First-principles data

Formula	Case	Functional	Remark	Solution energy (taking up bixbyite Dy2O3 and giving off monoclinic ZrO2) [eV per Dy]	Magnitude of the change on doping in the vacuum-level step [eV]
a free-standing (101) film of 6 cation layers cut from tetragonal (P42/nmc) ZrO2	indexed on a 3.6 × 3.6 × 5.2 Å cell, bare, doped with 2 Dy for Zr and 1 O vacancy per 45 Å² cell, dopants in the middle layers	r²SCAN+rVV10	not checked against measurements; the doped film is only metastable	-0.127	0.04